Calculated properties

Within rev-vdW-DF2//r2SCAN+rVV10, initially clean m-ZrO₂(1̄11) with substitutional S_O at an areal density of 6.8 nm⁻² (A = 1.33 nm² per surface cell) is found to have a change in the vacuum level from the unmodified surface, with potentials aligned deep in the slab of 1.38 eV.
a rearranged form of bare β-Si3N4(0001), after replacing 2 N by 3 O at 4.0 places per nm² (A = 1.50 nm² per surface cell) was studied in RPBE//r2SCAN+rVV10 (remark: a rebuilt layer, which a real surface needn't reach), where its change in the vacuum level from the unmodified surface, with potentials aligned deep in the slab equals 0.27 eV.
the originally adsorbate-free (101) facet of anatase TiO₂ after an uptake of 0.9 HF per nm² (A = 1.16 nm² per surface cell) was studied in HSE06//r2SCAN+rVV10, where its change in the vacuum level from the unmodified surface, with potentials aligned deep in the slab equals 0.12 eV.
Within HSE06//r2SCAN+rVV10, hydroxylated bixbyite In2O3(111), with 3.4 bridging OH per nm², after replacing 3.4 OH per nm² by Br (1.78 nm² cell) is found to have a change in the vacuum level from the unmodified surface, with potentials aligned deep in the slab of 1.65 eV.